Q: What does DFT-PBEsol give for BaSn2 (space group P-3m1)?
A: The C$_{44}$ is 29.64 GPa, the VRH Poisson's ratio is 0.277, the longitudinal sound velocity v$_l$ (polycrystalline) is 3.221 km s⁻¹, the transverse elastic wave velocity in the polycrystal is 1.790 km s⁻¹ and the Debye temperature from elastic constants is 182.1 K.

Q: What does DFT-PBE give for C$_2$Hf$_2$NZr (space group P3m1) (+1.2% biaxial strain in the (0001) plane)?
A: The density of electronic states g(E) within roughly 0.2 eV on either side of the Fermi level is 0.172 states/eV per atom, the strain energy is 5.922 meV per atom and the average in-plane stress (tensile positive) is 6.284 GPa.